Computed values

crystal; space group; theory; result
Mn2Sb3Te; Pm; r2SCAN; "shortest Mn–Sb bond length 2.75 angstrom; shortest Mn–Te bond length 2.75 angstrom"
La2MnNiGe4; Amm2; r2SCAN; "shortest Ni–Ge bond length 2.35 angstrom; shortest Mn–Ge bond length 2.46 angstrom; shortest La–Ge bond length 3.17 angstrom"
CsRb2I2Br; I4/mmm; r2SCAN+rVV10; "shortest Rb–Br bond length 3.52 angstrom; shortest Cs–Br bond length 3.63 angstrom; shortest Rb–I bond length 3.64 angstrom"
hcp Xe; P63/mmc; r2SCAN+rVV10; Xe–Xe nearest-neighbor distance 4.33 angstrom
BaCaRh2N2; P-4m2; r2SCAN; "shortest Rh–N bond length 1.88 angstrom; shortest Ca–N bond length 2.53 angstrom; shortest Ba–N bond length 2.89 angstrom"
NbW14Mo; Cmmm; r2SCAN; "W–W nearest-neighbor distance 2.73 angstrom; shortest Nb–W bond length 2.75 angstrom; shortest W–Mo bond length 2.75 angstrom"
Cs3CrF7; Pbam; r2SCAN+U; "shortest Cr–F bond length 1.83 angstrom; shortest Cs–F bond length 2.99 angstrom"
Mg3Pt4In4; Immm; r2SCAN; "shortest Pt–In bond length 2.71 angstrom; shortest Mg–Pt bond length 2.77 angstrom"
V3(PO4)2; P-1; r2SCAN+U; "shortest P–O bond length 1.51 angstrom; shortest V–O bond length 2.07 angstrom"
KAgUS3; Cmcm; r2SCAN+rVV10; "shortest Ag–S bond length 2.46 angstrom; shortest U–S bond length 2.75 angstrom; shortest K–S bond length 3.18 angstrom"
CaAg4Al8; I4/mmm; r2SCAN; "Al–Al nearest-neighbor distance 2.67 angstrom; shortest Ag–Al bond length 2.68 angstrom; shortest Ca–Al bond length 3.24 angstrom"
BaAgZn2; Pmmn; r2SCAN; "shortest Ag–Zn bond length 2.66 angstrom; Zn–Zn nearest-neighbor distance 2.66 angstrom; shortest Ba–Zn bond length 3.42 angstrom"
La2Pd5Zn5; Pmmm; r2SCAN; "shortest Pd–Zn bond length 2.61 angstrom; shortest La–Pd bond length 2.99 angstrom"
ScMgAu2Ga2; P-3m1; r2SCAN; "shortest Au–Ga bond length 2.56 angstrom; shortest Sc–Ga bond length 2.98 angstrom; shortest Mg–Au bond length 3.03 angstrom"
CaYO2Cl; C2/m; r2SCAN; "shortest Y–O bond length 2.21 angstrom; shortest Ca–O bond length 2.22 angstrom; shortest Ca–Cl bond length 2.78 angstrom"
SrMgAgGa2; Imm2; r2SCAN; "shortest Ag–Ga bond length 2.63 angstrom; Ga–Ga nearest-neighbor distance 2.65 angstrom; shortest Mg–Ga bond length 2.71 angstrom; shortest Sr–Ga bond length 3.37 angstrom"
PSeS3; P21/c; r2SCAN+rVV10; "shortest P–S bond length 1.93 angstrom; shortest Se–S bond length 2.19 angstrom"
Gd2H2BrCl3; P3m1; r2SCAN+rVV10; "shortest Gd–H bond length 2.20 angstrom; shortest Gd–Cl bond length 2.80 angstrom; shortest H–Br bond length 2.92 angstrom"
BaTiSeS2; P4/mmm; r2SCAN; "shortest Ti–S bond length 2.40 angstrom; shortest Ti–Se bond length 2.55 angstrom; shortest Ba–Se bond length 3.40 angstrom"
Ce2Br5Cl; Pm; r2SCAN+U; "shortest Ce–Cl bond length 2.93 angstrom; shortest Ce–Br bond length 3.05 angstrom"
KPtO2; Cmcm; r2SCAN; "shortest Pt–O bond length 1.97 angstrom; shortest K–O bond length 2.68 angstrom"
Tl2Nb3Br9; C2/m; r2SCAN+rVV10; "shortest Nb–Br bond length 2.60 angstrom; shortest Tl–Br bond length 3.18 angstrom"
UI2F; R3m; r2SCAN+rVV10; "shortest U–F bond length 2.45 angstrom; shortest U–I bond length 3.29 angstrom"
Rb2Tl2CdBr6; C2/m; r2SCAN+rVV10; "shortest Cd–Br bond length 2.80 angstrom; shortest Tl–Br bond length 3.22 angstrom; shortest Rb–Br bond length 3.36 angstrom"